Cs2Rb4Au6SbAs3 in Pm | AM05 | ΔE_f: -0.44 eV/atom
TiVO3 in R3c, Mn substituting for V, 1 in 8 | B3LYP | calculated largest spacing between adjacent energy levels near the Fermi level: 1.285 eV | calculated ε(lowest unoccupied) − ε(highest occupied): 1.285 eV | net magnetic moment of the simulation cell (spin only): 2 μ_B | highest spin magnetic moment among all atomic sites: 4.427 μ_B